First-principles data

Q: What does rVV10 give for C8H9NSe (P-1, triclinic) (under biaxial strain of +1.5% in the (001) plane)?
A: The conduction-band effective mass is 1.31 m_0.